the reaction BCl2* → BCl* + Cl* on Rh(211) by rev-vdW-DF2 -> r(Cl···B) of the scissile bond in the transition structure 2.12 angstrom, abs(ν_imag) at the TS, rigid slab 114 cm^-1, net adsorbate charge at the transition state from Bader analysis -0.18 e, zero-point energy contribution to the forward activation barrier -0.01 eV
a-Al2O3 with a surface OH coverage of 7.2 per nm², reaction [C6H5N]H* + MoCp2H2 → [C6H5N]MoH(C5H5)2* + H2 (MoCp2H2 = bis(cyclopentadienyl)dihydridomolybdenum) at a full inhibitor layer of aniline (bound by aniline + OH* → C6H6N* + H2O; 4.5 per nm²), cell footprint 1.11 nm² by optB88-vdW//r2SCAN+rVV10 (remark: not checked against measurements; from a constrained structure, not a true saddle; one patch of a glass that a learned potential made; the slab has a lower form) -> energy of the transition state with respect to the separated reactants 5.55 eV, activation barrier from the adsorbed state 6.19 eV
nitrided SiO2/4H-SiC(11-20), Si atom (bonded to 4 O at 1.62 to 1.63 Å; 5.8 Å into the amorphous SiO2 from the interface) in a stack by r2SCAN ΔSCF on HSE06 geometries (remark: atoms' shifts narrowly missed their lab check; one small model of the interface; the frozen core made Si's shifts 12% too large in test molecules; includes this model's interface dipole) -> Si 2p core-electron binding energy shift (ΔCEBE), with the 4H-SiC interior average set to zero 3.08 eV
RP-structured Ba2ZrO4, (001)-oriented film under +2% biaxial strain, space group P42/ncm, axes of the ideal Ruddlesden-Popper cell with a ≤ b, single domain, 0 K, constant strain by DFT-PBEsol (remark: not checked against measurements) -> average static permittivity ⟨εs⟩ 44.8, static k value in the film thickness direction 18.8, εs along a 57.8, static εr along b 57.8, static dielectric tensor component εcc 18.8
cubic iridium in Fm-3m, rhenium on an iridium site at a coherent twin boundary (CTB) on (111) by DFT-r2SCAN -> QTAIM charge of Re in the site adjacent to the fault plane 0.81 e, d_min(Re–X) at the site nearest the fault plane, X = any neighboring atom 2.693 angstrom, Bader charge of Re far from the fault 0.83 e, dNN(Re) far from the fault 2.698 angstrom, defect relaxation volume away from the fault, in the bulk-like region 0.3 Å^3
the gas-phase dissociative ionization e⁻ + SiBr2 → SiBr⁺ + Br + 2 e⁻ by r2SCAN-D4//ωB97X-D3(BJ) (remark: not checked against measurements) -> thermodynamic threshold (T = 0 K) 11.15 eV
amorphous SiO2 surface with 4.1 OH nm⁻², etch step (*O)3Si(OH) + HF(g) + HF(g) → (*O)3SiF + HF(g) + H2O(g) (HF replacing OH, with a second HF as the proton's relay), initial d(Si–O) = 1.60, 1.63, 1.64, 1.64 Å at one Si site, 1.45 nm² supercell by ωB97M-V//r2SCAN+rVV10 (remark: r2SCAN+rVV10 missed its lab check on barriers; one patch of a glass that a learned potential made; one site of one small amorphous model; the surface is metastable, as it has a lower form) -> activation energy from the adsorbed state 0.80 eV, ETS − E_separated reactants -0.35 eV, reverse reaction barrier with the products still adsorbed 1.12 eV, largest cumulative energy rise from any state to a later one on the reaction and desorption pathway 1.20 eV
5-coordinated surface site of GaF3 (01-12), reaction Ga(OCH3)* + 2 F* → Ga vacancy + GaF2(OCH3)(g) at a top Ga atom (originally bonded to 5 F), simulation cell with a 2.01 nm² cross-section parallel to the surface by HSE06-D3(BJ)//r2SCAN+rVV10 (remark: not checked against measurements) -> desorption energy (E_des) of the etch product 4.67 eV